Within HSE06, monoclinic PbCdSn2Se4 (C2/m) is found to have a calculated energy band gap of 0.77 eV.
tetragonal cadmium carbodiimide (I-42d) (in the unit cell of ZnCN2) was studied in r²SCAN (remark: without LO-TO splitting), where its highest optical phonon frequency at Γ equals 2108 1/cm.
tetragonal CoPt2Pd2 (I4mm) was studied in GGA-PBEsol, where its net magnetic moment μ equals 0.60 Bohr magnetons per atom.
Within PET-MAD-S 1.6 (machine-learned potential), Ag2TiSeTe2 (Cmc21) is found to have a volume per atom of 29.5 Å³ per atom.
InZn2 (R-3m) was studied in HSE06, where its volume per atom equals 21.4 Å³ per atom.
Within GGA-PBEsol, cubic Sc5AgS8 (F-43m) is found to have an electron effective mass of 0.60 m_0.
GaAl4N2Sb3 (I-4m2) was studied in SG4, where its mean density of states in a window of roughly ±0.2 eV centred on EF equals 0.403 states/eV per atom.
Within GGA-PBEsol, tetragonal PtAu2Cu4 (I4/mmm) is found to have a mean density of states in a window of roughly ±0.2 eV centred on EF of 0.328 states/eV per atom, a shear modulus (VRH average) of 55.59 GPa, an isotropic Young's modulus in the Voigt–Reuss–Hill (VRH) scheme of 149.8 GPa, an elastic stiffness coefficient c11 of 237.0 GPa, an elastic stiffness coefficient c12 of 106.0 GPa and an elastic stiffness coefficient c13 of 147.3 GPa.
rock salt indium(II) telluride (sheared by +1.5% between the [001] and [110] axes) was studied in r²SCAN, where its lowest optical phonon frequency at Γ (imaginary shown as negative) equals 80.76 1/cm.
tetragonal zirconium oxide sulfide was studied in MN15, where its calculated direct gap Eg,dir equals 3.302 eV.
trigonal Sn3Pb2Si3 (P3m1) ((10-10)-plane biaxial strain: -0.5%) was studied in r²SCAN, where its volume per atom equals 30.3 Å³ per atom.
Within LDA, Li2AgAuHfS4 (I222) is found to have a mh* (harmonic average over directions) of 0.702 m_0.
Cs2AgCl (P4/mmm) was studied in GGA-PBEsol, where its volume per atom equals 36.8 Å³ per atom.
orthorhombic Al2BiSbO8 (Cmmm) was studied in r²SCAN, where its ρ equals 6.652 g/cm3, its mean nearest-neighbor separation equals 1.934 angstrom, its lattice parameter a equals 6.376 angstrom, its unit cell dimension b equals 6.483 angstrom, its lattice parameter c equals 6.193 angstrom and its mean Al-site bond distance (CN = 6) equals 1.930 angstrom.
rhombohedral InGa5AlP7 (R3m) was studied in GGA-PBEsol, where its calculated energy band gap equals 1.20 eV.
orthorhombic Zn3HgS4 (Amm2) was studied in HSE06, where its volume per atom equals 22.5 Å³ per atom.
Within GGA-PBEsol, orthorhombic Ga3InP3Sb (Amm2) (remark: doubtful: the gap is so narrow that the bands may be inverted) is found to have an electron effective mass of 0.06 m_0.
Within GGA-PBEsol, tetragonal dimanganese phosphide (I4/mcm) is found to have a formation enthalpy of -0.42 eV atom⁻¹.
Within HSE06, orthorhombic Sc2GaN3 (Cmcm) is found to have a calculated energy band gap of 1.75 eV.
Within BEEF-vdW, monoclinic LiO8 (Cm) (pressure: 1.5 GPa) is found to have a mean density of states in a window of roughly ±0.2 eV centred on EF of 0.366 states/eV per atom.
trigonal Rh2AlSi2 (P-3m1) (in the unit cell of Ni2AlSi2) was studied in HISS (remark: without LO-TO splitting), where its highest optical phonon frequency at Γ equals 521 1/cm.
tetragonal In3Al2N5 (I-4m2) was studied in r²SCAN (remark: without LO-TO splitting), where its highest optical phonon frequency at Γ equals 709 1/cm.
Within LDA, tetragonal BaPtCd3 (I4mm) (in the unit cell of BaPtIn3) is found to have a calculated energy band gap of 0.00 eV.
tetragonal Ir2CuZn (P4mm) (-0.75% strain applied along the [100] axis) was studied in MACE-MPA-0 (machine-learned potential) (remark: without LO-TO splitting), where its highest optical phonon frequency at Γ equals 200 1/cm.